Calculated properties

We ran r2SCAN+rVV10 on Li2ZnSiSe4 [I-4] and found that its shear modulus is 19 GPa and its Young's modulus is 49 GPa. We ran HSE06 hybrid DFT on matlockite-type BaIF [P4/nmm] (temperature: 300) and found that its lattice thermal conductivity in its best direction at 300 K by the Boltzmann equation in HSE06 is 1.47 W/(m K), its mean lattice thermal conductivity with one isotope of each element at 300 K by the Boltzmann equation in HSE06 is 1.23 W/(m K), its share of the heat-carrying phonons' scattering that is by four-phonon collisions at 300 K by the Boltzmann equation in HSE06 is 16.2 %, its free path beyond which half of the heat is carried at 300 K by the Boltzmann equation in HSE06 is 5.6 nm, its lattice thermal conductivity along a at 300 K by the Boltzmann equation in HSE06 is 1.47 W/(m K) and its lattice thermal conductivity along b at 300 K by the Boltzmann equation in HSE06 is 1.47 W/(m K).